Calculated properties

According to r²SCAN+rVV10, one Ar atom in amorphous hydrogenated silicon nitride (SiN:H) with 20 atomic percent hydrogen (simulation cell Si44N62H26) (in one cell's bottleneck window, ringed by 6 silicon and 6 nitrogen atoms, centered 1.03 Å from the nearest atom of the unperturbed matrix, closest approach 2.16 Å between argon and hydrogen) (remark: not checked against measurements; the glass is a bond-switching model) has a permeation activation energy EP (maximum along the most favorable pathway through the glass, measured from the free gas) of 4.06 eV, a diffusion energy barrier ΔE_diff (top of the easiest pathway through the glass, with the lowest-energy site as zero) of 4.37 eV and a zero-point energy correction to the permeation barrier of 0.04 eV. At the rev-vdW-DF2 on r²SCAN+rVV10 geometries level, one Ar atom in Al2SiO5 glass (diffusion bottleneck of a single cell, in an Al4Si2O6 ring, centered 1.96 Å from the closest atom of the guest-free glass, closest contact d(Ar–O) = 2.55 Å) (remark: not checked against measurements; a learned potential made the glass; bonds of the glass change) shows a permeation activation energy EP (maximum along the most favorable pathway through the glass, measured from the free gas) of 2.85 eV and a diffusion energy barrier ΔE_diff (top of the easiest pathway through the glass, with the lowest-energy site as zero) of 2.45 eV. At the rev-vdW-DF2 on r²SCAN+rVV10 geometries level, one Ne atom in Si3N4 glass (at one supercell's bottleneck, ringed by 5 Si and 5 N atoms and centred 1.18 Å from the nearest atom of the empty host, with a closest Ne–N contact of 2.20 Å) (remark: not checked against measurements; a learned potential made the glass; bonds of the glass change) shows a permeation activation energy EP (maximum along the most favorable pathway through the glass, measured from the free gas) of 4.39 eV and a diffusion energy barrier ΔE_diff (top of the easiest pathway through the glass, with the lowest-energy site as zero) of 3.96 eV. At the r²SCAN+rVV10 level, one Ne atom in H-free amorphous silicon oxycarbide with 9 at.% C (Si42C10O64 model) (at one supercell's bottleneck, ringed by 9 Si and 9 O atoms and centred 2.44 Å from the nearest atom of the empty host, with a closest Ne–O contact of 2.49 Å) (remark: not checked against measurements; the glass is a bond-switching model) shows a permeation activation energy EP (maximum along the most favorable pathway through the glass, measured from the free gas) of 0.04 eV, a diffusion energy barrier ΔE_diff (top of the easiest pathway through the glass, with the lowest-energy site as zero) of 0.20 eV and a zero-point energy correction to the permeation barrier of 0.02 eV. At the rev-vdW-DF2 on r²SCAN+rVV10 geometries level, one Xe atom in low-k organosilicate glass (SiCOH) with a 1:3 CH3:Si ratio (Si30C10O55H30 supercell) (bottleneck of one cell, d(center–nearest atom) = 1.46 Å in the unperturbed host, guest–host d_min = 2.86 Å for Xe···H) (remark: not checked against measurements; the glass is a bond-switching model) shows a permeation activation energy EP (maximum along the most favorable pathway through the glass, measured from the free gas) of 1.01 eV and a diffusion energy barrier ΔE_diff (top of the easiest pathway through the glass, with the lowest-energy site as zero) of 1.35 eV. At the rev-vdW-DF2 on r²SCAN+rVV10 geometries level, one H2 molecule in Ta2O5 glass (at one supercell's bottleneck, ringed by 6 Ta and 6 O atoms and centred 1.74 Å from the nearest atom of the empty host, with a closest H–O contact of 2.11 Å) (remark: not checked against measurements; a learned potential made the glass; bonds of the glass change) shows a permeation activation energy EP (maximum along the most favorable pathway through the glass, measured from the free gas) of 1.43 eV and a diffusion energy barrier ΔE_diff (top of the easiest pathway through the glass, with the lowest-energy site as zero) of 1.61 eV. At the r²SCAN+rVV10 level, one CO2 molecule in densified vitreous SiO2 (remark: not checked against measurements; the glass is a bond-switching model; in some cells a lower path may be missing) shows an overall permeation barrier along the optimal minimum-energy path (MEP) through the glass, referenced to the isolated gas species (5-cell median) of 2.02 eV, a gas permeation activation barrier with zero-point vibrational energy (free gas to the highest point on the easiest path through the amorphous matrix, median for 5 cells) of 2.07 eV, an activation energy for diffusion, from the most stable site to the top of the easiest path through the glass (median of 5 cells) of 2.13 eV and a ZPE-corrected Ea for diffusion (energy maximum on the lowest-barrier route through the amorphous solid, relative to the deepest site, median of 5 cells) of 2.15 eV. At the rev-vdW-DF2 on r²SCAN+rVV10 geometries level, one HCl molecule in phosphosilicate glass with one P to eight Si (modelled as Si32P4O74) (at one cell's bottleneck, in a ring of 8 Si and 8 O atoms, centred 1.66 Å from the nearest atom of the undisturbed glass, closest contact H to O 1.91 Å) (remark: not checked against measurements; the glass is a bond-switching model; for the intact gas, which may also react with the glass) shows a permeation activation energy EP (maximum along the most favorable pathway through the glass, measured from the free gas) of 1.26 eV and a diffusion energy barrier ΔE_diff (top of the easiest pathway through the glass, with the lowest-energy site as zero) of 1.64 eV. According to r²SCAN on r²SCAN+rVV10 geometries, one CO molecule in organosilicate glass (SiCOH) with two methyl groups to three Si (modelled as Si27C18O45H54) (at one cell's bottleneck, centred 1.86 Å from the nearest atom of the undisturbed glass, closest contact O to H 2.24 Å) (remark: not checked against measurements; the glass is a bond-switching model) has a permeation activation energy EP (maximum along the most favorable pathway through the glass, measured from the free gas) of 0.69 eV and a diffusion energy barrier ΔE_diff (top of the easiest pathway through the glass, with the lowest-energy site as zero) of 0.68 eV. At the r²SCAN on r²SCAN+rVV10 geometries level, one Cl2 molecule in amorphous Si4O5N2 (at one cell's bottleneck, in a ring of 8 Si, 4 N and 4 O atoms, centred 1.91 Å from the nearest atom of the undisturbed glass, closest contact Cl to O 2.50 Å) (remark: not checked against measurements; a learned potential made the glass; for the intact gas, which may also react with the glass) shows a permeation activation energy EP (maximum along the most favorable pathway through the glass, measured from the free gas) of 4.86 eV and a diffusion energy barrier ΔE_diff (top of the easiest pathway through the glass, with the lowest-energy site as zero) of 4.51 eV. At the rev-vdW-DF2 on r²SCAN+rVV10 geometries level, one H2 molecule in amorphous TiSi2O6 (at one cell's bottleneck, in a ring of 3 Ti, 3 Si and 6 O atoms, centred 2.16 Å from the nearest atom of the undisturbed glass, closest contact H to O 2.19 Å) (remark: not checked against measurements; a learned potential made the glass) shows a permeation activation energy EP (maximum along the most favorable pathway through the glass, measured from the free gas) of 0.51 eV and a diffusion energy barrier ΔE_diff (top of the easiest pathway through the glass, with the lowest-energy site as zero) of 0.66 eV. At the PBE0-D3(BJ) on r²SCAN+rVV10 geometries level, one CH4 molecule in non-crystalline SiCN hydrogenated to 39 at.% H (cell formula Si36N22C28H54) (at the bottleneck of one cell, ring of 12 Si, 5 C and 7 N atoms, centered 1.4 Å from the nearest atom of the unperturbed glass, shortest contact H–H 1.85 Å) (remark: not checked against measurements; the glass is a bond-switching model) shows a permeation activation energy EP (maximum along the most favorable pathway through the glass, measured from the free gas) of 1.65 eV and a diffusion energy barrier ΔE_diff (top of the easiest pathway through the glass, with the lowest-energy site as zero) of 2.04 eV.